BaZn4S5 (space group #198) / r2SCAN+rVV10 / formation energy -1.16 eV atom⁻¹
LiAgAu2Ti2O6 (space group #12) / G0W0 with spin-orbit coupling / computed band-gap energy 2.07 eV
(001)-oriented W3Pd surface (space group #129) / r²SCAN / adsorption energy of intact H2O (r²SCAN) -0.55 eV
Pa4N5Te3 (space group P4/nmm) / r²SCAN / V/N 19.1 Å³ per atom
Cs8PdI6 (space group P4/mmm), (100) surface / r2SCAN+rVV10 / valence band maximum below the vacuum level 2.54 eV
YB3C3 (space group Cmme) / r²SCAN / net magnetic moment μ 0.00 Bohr magnetons per atom
CoScTe (space group #216) / r²SCAN / V/N 18.2 Å³ per atom
NiCu2Sn3 (space group #194) / LDA / mass density 8.77 g cm⁻³ / decomposition energy ΔEd (compound minus competing phases) 2 meV atom⁻¹ / total DOS at the Fermi energy 0.33 per eV per atom
Al2TeO6 (space group #60) / r²SCAN / compression modulus 229 GPa
Ba5Sn4O13 (space group #123) / r²SCAN / elastic shear modulus 81 GPa / Young's modulus 203 GPa
Zn2Sb6Te4Se5S2 (space group #164), neutral missing Zn atom / r2SCAN+rVV10 / ΔM_tot per vacancy 0.00 Bohr magnetons
(20-21)-oriented In2PbP2 surface (space group #194) / r2SCAN+rVV10 / specific surface energy 0.74 J/m2
(13-1)-oriented CeAg2O3 surface (space group #12) / r²SCAN / specific surface energy 0.49 J/m2
PbSn2GeTe4 (space group #160) / r2SCAN+rVV10 / V/N 31.1 Å³ per atom
Ni6BP2 (space group P-6) / r²SCAN / V/N 10.1 Å³ per atom
BaYb4Te5 (space group R-3m) / HSE06 / computed Eg (direct) 1.32 eV
CsZn5GaS7 (space group #31) / HSE06 / computed Eg (direct) 2.11 eV
Ni2Pt2B (space group #194) / r²SCAN / elastic shear modulus 68 GPa / Young's modulus 187 GPa
ZnMnO2 (space group #166) / r2SCAN+U / mass density 6.12 g cm⁻³ / decomposition energy ΔEd (compound minus competing phases) 61 meV atom⁻¹
NaBa2Sr2SiS4 (space group #111) / r²SCAN / computed band-gap energy 0.67 eV
(110)-oriented IrB2 surface (space group #59) / learned potential, on a structure that it relaxed and DFT didn't / MLIP adsorption energy of O (MLIP-relaxed structure, no DFT relaxation) -0.39 eV / ML-potential ΔE_ads(CO) on the ML-relaxed, not DFT-relaxed, structure -1.26 eV / MLIP-predicted ΔE_O* − ΔE_CO* on a structure relaxed with the MLIP only 0.87 eV
Bi4Cu8O4S7 (space group #139) / r2SCAN+rVV10 / net magnetic moment μ 0.00 Bohr magnetons per atom
LaCo2Al (space group #51) / r²SCAN / formation energy -0.21 eV atom⁻¹
NaRh5In4 (space group #12) / PBEsol / formation energy -0.31 eV atom⁻¹
HfV(PO4)3 (space group #148) / r²SCAN / V/N 13.7 Å³ per atom
Mg31BAsSe31 (space group #160) / HSEsol / V/N 25.5 Å³ per atom
(10-10)-oriented MnRu3 surface (space group #194) / r²SCAN / specific surface energy 2.69 J/m2
(10-14)-oriented CaNi(CO3)2 surface (space group #148) / r2SCAN+U+rVV10 / valence band maximum below the vacuum level 6.29 eV
NbGa2Al (space group #139) / RPA on RPBE's orbitals, for r2SCAN's lowest face / γ_RPA 1.74 J/m2
RhIrCu2B2 (space group #9) / r²SCAN / net magnetic moment μ 0.00 Bohr magnetons per atom
AgPb2Nb3O10 (space group #44) / r²SCAN / net magnetic moment μ 0.00 Bohr magnetons per atom
Zn8Al7GeSiP7S8 (space group #8) / r2SCANh / V/N 20.1 Å³ per atom